We ran r2SCAN meta-GGA on ZnCdSr2O2Se2 in P3m1 and found that its volume is 22 Å³/atom.